DFT results

Task: estimate the r2SCAN-D4//ωB97X-D3(BJ) result for the gas-phase dissociative electron attachment e⁻ + V(O)Me3 → VMe3 + O⁻ (remark: not checked against measurements).
Answer: thermochemical onset at 0 K 5.64 eV

Task: estimate the ωB97M-V//PBE0-D3(BJ) result for the gas-phase reaction BCl2(Me-amd) → BCl(Me-amd) + Cl (Me-amd: N,N'-dimethylacetamidinato) (remark: not checked against measurements).
Answer: ΔH_diss(298 K) of the bond 437.1 kJ mol⁻¹, Gibbs energy change on reaction at 298 K and 1 bar 396 kJ mol⁻¹, Gibbs energy change on reaction at 500 K and 1 bar 366 kJ mol⁻¹ and Gibbs energy change on reaction at 700 K and 1 bar 336 kJ mol⁻¹

Q: What does r2SCAN+rVV10//rev-vdW-DF2 give for Ni(iPr-amd)2 adsorbed on Al/Ni-terminated NiAl(110) precovered with 12.2 Al per nm² (1.64 nm² cell, iPr-amd: N,N'-diisopropylacetamidinate) (remark: the same calculation in rev-vdW-DF2 missed its lab check on clean surfaces; it binds differently on the clean surface)?
A: The ΔΔE_ads vs. clean surface (positive = weaker binding) is 0.38 eV.

Task: estimate the ωB97M-V//ωB97X-D3(BJ) result for gaseous GeH2(thf) (name: dihydrido(tetrahydrofuran)germanium).
Answer: energy change on structural relaxation of the cation after vertical ionization -0.83 eV

Task: estimate the BEEF-vdW on rescaled rev-vdW-DF2 geometries result for Ru(10-10) with one Ru atom 3.0 Å below the surface replaced by Zn (remark: the same calculation in rev-vdW-DF2 missed its lab check on pure metals).
Answer: substitution energy E_sub (Zn on the Ru site, elemental solid reference states) 0.53 eV and E_seg (vs. equivalent site 4.6 Å deep, negative when this site is preferred) 0.09 eV

Q: What does r2SCAN+rVV10 with spin–orbit coupling give for Mn-doped 2H-WSe2 monolayer (free-standing) with Mn replacing W and a neighbouring adsorbed H atom (remark: the same atoms are lower as another defect; such values missed their lab check)?
A: The (+/0) charge transition level above the VBM is 0.06 eV, the (+/0) charge transition level below the CBM is 1.36 eV, the Fermi-level position of the +1/0 charge-state transition, with the vacuum level as zero is -5.03 eV, the (0/-) charge transition level above the VBM is 0.91 eV, the (0/-) charge transition level below the CBM is 0.50 eV and the Fermi-level position of the 0/-1 charge-state transition, with the vacuum level as zero is -4.18 eV.

Task: estimate the r2SCAN+rVV10//rev-vdW-DF2 result for HCN adsorbed on Si-terminated PtSi(011) (axes b < a < c) (remark: the same calculation in rev-vdW-DF2 missed its lab check on binding energies).
Answer: harmonic-oscillator adsorption free energy at 10 Pa, 200 °C -0.15 eV, harmonic-oscillator adsorption free energy at 10 Pa, 300 °C 0.10 eV and harmonic-oscillator adsorption free energy at 10 Pa, 400 °C 0.35 eV

Q: What does r2SCAN-D4/SMD//B3LYP-D4 with no outer waters give for the aqueous conversion of [Fe(C2H3O2)(H2O)5]²⁺ (octahedral, sextet, ligand bound by 1 carboxyl O) to [Fe(C2H4O2)(OH)(H2O)4]²⁺ (octahedral, sextet, ligand bound by 1 carboxyl O, protonated at carboxyl O) (balanced by liquid water; ligand, in any protonation state: acetate) (remark: not checked against measurements)?
A: The Gibbs energy change under standard-state conditions at 25 °C is 1.2 kJ mol⁻¹.

Q: What does r2SCAN with half a core hole give for an O atom (neighbours Ga at 1.82 Å (which has 4 O), In at 2.07 Å (5 O), In at 2.09 Å (6 O)) in amorphous 3:1:1 indium-gallium-zinc oxide (defect-free, melt-quenched sample 4, broadened by 1 eV, energy scale aligned to the experimental peak of ZnO) (remark: such values missed their lab check; a learned potential made the glass)?
A: The O K-edge XANES onset energy at σ = 0.25 Mb is 531.91 eV, the center of gravity of the O K-edge absorption from 528 to 548 eV is 539.11 eV, the oxygen K-edge absorption peak energy (1st of 4 peaks) is 534.8 eV, the photon energy of O K-edge absorption peak 2 of 4 is 537.8 eV, the O K-edge XANES peak position (peak 3 of 4) is 540.1 eV and the position of the 4th of 4 absorption peaks at the O K edge is 546.4 eV.

Task: estimate the HSE06 on r2SCAN geometries result for an O atom (bonded to 1 In and 2 Ga at 1.83 to 2.15 Å) in amorphous InGaZnO4 with a low mass density of 5.53 g cm⁻³ (quenched structure 2, no defects) (remark: such values missed their lab check; a learned potential made the glass).
Answer: ¹⁷O quadrupolar coupling constant C_Q 4.24 MHz

Q: What does ωB97M-V/SMD//B3LYP-D4 with 12 explicit outer waters plus a DLPNO-CCSD(T) correction found without them give for the aqueous equilibrium [Hf(OH)4(H2O)2] + CH3O3S⁻ + H⁺ ⇌ [Hf(CH3O3S)(OH)3(H2O)2] + H2O (ligand, in any protonation state: methanesulfonate) (remark: not checked against measurements, and ωB97M-V/SMD's mean absolute error on binding constants is 1.8 log units)?
A: The log10(Keq) at T = 25 °C is 6.0.

Q: What does HSE06 hybrid DFT give for a substitutional Al impurity at the Si site next to a substitutional B impurity at the Si site in quartz (SiO2) in P3221, no. 154 (charge -1, spin 1/2, about C1 symmetry, nucleus: O with 1 B at 1.44 Å and 1 Si at 1.59 Å, 2.35 Å from the atom with the most spin) (remark: HSE06, which gave the structure, may spread the hole too far)?
A: The net p-electron spin within the atom's projector augmented-wave sphere is 0.044 electrons.

Q: What does DFT-LDA give for perovskite SrTiO3 with 1 Ti replaced by Hf in a supercell of 4 formula units ((001) film, +3% epitaxial strain, P2 structure) (remark: not checked against measurements; for one orientation of the dopants; its symmetry isn't settled)?
A: The strain energy with respect to the stress-free structure is 94.8 meV per formula unit and the ½(σ11 + σ22) in the film plane (positive when tensile) is 6.7 GPa.

Task: estimate the HSE06 hybrid DFT result for a substitutional Mg impurity at the Al site in alpha-Al2O3 in R-3c, no. 167 (charge 0, spin 1/2, about C1 symmetry, nucleus: Mg with 6 O at 1.90 to 2.34 Å, part of the defect, 2.34 Å from the atom with the most spin).
Answer: e²qQ/h for ²⁵Mg 8.76 MHz, quadrupolar asymmetry parameter ηQ 0.13, Voronoi atomic spin population ρ 0.004 electrons, integrated s spin density inside the atomic PAW sphere -0.001 electrons and integrated d spin density inside the atomic PAW sphere 0.001 electrons

Q: What does r2SCAN+rVV10 give for one N2 molecule in amorphous phase of Si4O5N2 (at the bottleneck of one cell, ring of 6 Si, 1 N and 5 O atoms, centered 1.98 Å from the nearest atom of the unperturbed glass, shortest contact N–O 2.49 Å) (remark: a learned potential made the glass)?
A: The hop length is 7.4 Å, the largest net host-atom displacement for the hop across the barrier is 0.2 Å, the energy barrier for that single jump from its higher-energy side at coarser settings is 1.72 eV and the activation energy for that single hop out of the deeper well (coarser computational settings) is 1.99 eV.

Task: estimate the HSE06 hybrid DFT result for Mg at an interstitial site in monoclinic As2Se3 in P21/c, no. 14 (each chemical potential set to the energy per atom of the pure element) (remark: a lower state may be missing; not checked against measurements).
Answer: defect formation energy with EF halfway between the VBM and CBM -1.11 eV, lowest-formation-energy charge state at midgap 2 e and E_f(q = +2, EF = E_VBM) -3.17 eV

Task: estimate the HISS + one-dimensional multiphonon theory with HSE06 coupling result for substitutional Pt in diamond-cubic Ge in Fd-3m, no. 227 (spin-polarized, total moment 1 μB at charge state -1 and 0 μB at charge state -2) (remark: the spin is unsure; the carrier changes its orbital on the way; such values missed their lab check badly, and real capture can be far faster).
Answer: electron-capture cross section of the -1 charge state at 300 K, direct multiphonon process 1.1e-16 cm²

Q: What does RPBE//rev-vdW-DF2 give for MoBr4 adsorbed on Mo/N-terminated β-Mo2N(001) (remark: the same calculation in rev-vdW-DF2 missed its lab check on binding energies)?
A: The harmonic-oscillator adsorption free energy at 10 Pa, 200 °C is -2.43 eV, the harmonic-oscillator adsorption free energy at 10 Pa, 300 °C is -2.13 eV and the harmonic-oscillator adsorption free energy at 10 Pa, 400 °C is -1.83 eV.

Q: What does ωB97M-V/SMD//B3LYP-D4 with no outer waters give for the aqueous conversion of [HfCl(OH)2(H2O)4]⁺ (pentagonal bipyramidal, singlet) to [HfCl(OH)2(H2O)3]⁺ (octahedral, singlet) (balanced by liquid water) (remark: not checked against measurements)?
A: The Gibbs energy change under standard-state conditions at 25 °C is -9.8 kJ mol⁻¹.

Q: What does r2SCAN meta-GGA give for an O vacancy with added H near the interface of amorphous Al2O3 on amorphous SiO2 (1.2 Å into the amorphous Al2O3 from interface 1) (remark: one site in one model; shallow levels aren't counted; the passivant doesn't stay bonded at the defect; includes a wider rearrangement of the stack)?
A: The equilibrium trap charge state with EF at Ev of a-Al2O3 is 3 e and the stable charge state at the CBM of amorphous Al2O3 is -1 e.

Task: estimate the PBEsol on rescaled r2SCAN geometries result for carbon trapped by the aluminum vacancy in Al2Pt in Fm-3m, no. 225 (remark: not checked against measurements; a lower, broken-up form of the interstitial isn't counted).
Answer: log₁₀ cv for 50% C trapping at 100 °C (cv in vacancies per host atom) -18.0, log₁₀ cv for 50% C trapping at 400 °C (cv in vacancies per host atom) -10.4 and log₁₀ cv for 50% C trapping at 800 °C (cv in vacancies per host atom) -6.9

Task: estimate the RPBE on r2SCAN geometries result for a substitutional Fe impurity at the N site in TiN in Fm-3m, no. 225 (remark: not checked against measurements).
Answer: heat of solution of iron (references: bulk Fe, N2) 5.92 eV

Q: What does transition-state theory with Eckart tunneling on ωB97M-V//ωB97X-D3(BJ) give for the gas-phase reaction Si(CH3)3(OCH3) + SiF(OH)(OSiH3)2 → Si(CH3)3(OSiF(OSiH3)2) + CH3OH (second reactant: a molecular model of a silanol beside a fluoride; surface modeled: silica) (remark: not checked against measurements)?
A: The log10 rate constant (cm3 molecule-1 s-1, 100 °C, high-P limit) is -30.2, the log10 rate constant (cm3 molecule-1 s-1, 200 °C, high-P limit) is -27.5, the log10 rate constant (cm3 molecule-1 s-1, 300 °C, high-P limit) is -25.8 and the log10 rate constant (cm3 molecule-1 s-1, 400 °C, high-P limit) is -24.5.

Task: estimate the DFT (PBEsol) result for AlN in P63mc, no. 186 (wurtzite, (11-22)[11-2-3] shear, all other stress components relaxed) (remark: the same calculation in r2SCAN missed its lab check).
Answer: ideal shear strength (ISS) taken as the first peak in true stress 11.7 GPa

Task: estimate the LAK on r2SCAN geometries result for a Ga atom (bonded to 4 O at 1.82 to 1.97 Å) in amorphous Ga-Zn mixed oxide with a molar Ga-to-Zn ratio of 5:1 (quenched structure 1, no defects) (remark: such values missed their lab check; a learned potential made the glass).
Answer: ⁷¹Ga C_Q 21.4 MHz

Q: What does rev-vdW-DF2//r2SCAN+rVV10 give for tBuCOOH adsorbed on β-Si3N4(0001) with 6.0 F and 6.0 NH per nm² (non-dissociative adsorption, θ = 0.67 nm⁻²) (remark: not checked against measurements)?
A: The energy of adsorption, negative when adsorption is favorable is -0.70 eV.

Q: What does TASK give for near-interfacial O_i defect in an a-Al2O3/a-InGaZn4O7 stack (7.0 Å into the amorphous InGaZn4O7 from interface 2, bonded to 1 In + 3 Zn at charge +2, bonded to 1 Ga + 2 In + 1 Zn at charge -2) (remark: one site in one model; a metastable level in HSE06; the glass itself may hold the carrier; the defect moves or rebonds away from this site; the same calculation in HSE06 missed its lab check)?
A: The Fermi level above the amorphous InGaZn4O7 VBM at which charge states 0 and -1 have equal formation energy is 0.56 eV.

Task: estimate the PBEsol on r2SCAN+rVV10 geometries result for rutile TiO2 with 2 Al for Ti and 1 O vacancy in 8 formula units (lowest arrangement found, (001) film at -1% biaxial strain, space group Cm, the ideal rutile cell's axes a ≤ b) (remark: this method missed its lab check).
Answer: electronic contribution to the permittivity along a 5.66, ε^∞_bb 5.66 and ε∞ (E ∥ c) 6.53

Task: estimate the r2SCAN+rVV10 result for HfO2:Ti (12.5 cat%) in the monoclinic P21/c phase (on a (001) polar-phase template at -2% epitaxial strain, in its own energetically favored orientation, one Hf28Ti4O64 quasirandom configuration).
Answer: density ρ 9.869 g cm⁻³ and effective frequency of the polar phonons 354 cm-1

Task: estimate the r2SCAN meta-GGA result for amorphous Ti60Ni40 (begun with parallel moments) (remark: a learned potential made the glass).
Answer: net magnetic moment 0.04 μB/atom

Q: What does DFT (PBEsol) give for V_N in a TaN(001)/a-HfO2/TaN(001) stack with 4.8 extra O atoms per nm² (electrode plane in contact with the oxide, interface 1, first shell of 1 Hf + 5 Ta, defect coverage 8.0×10¹³ cm⁻²) (remark: one site in one model; includes a wider rearrangement of the stack; not checked against measurements)?
A: The defect formation energy for electrons exchanged with the electrode Fermi level, with respect to N2 molecules is 2.67 eV.

Q: What does r2SCAN with HSE06 band edges give for Si on Ta's site in ferroelectric LiTaO3 in R3c (with the pure elements as reservoirs) (remark: not checked against measurements)?
A: The defect formation energy with EF halfway between the VBM and CBM is 3.23 eV and the lowest-formation-energy charge state at midgap is -1 e.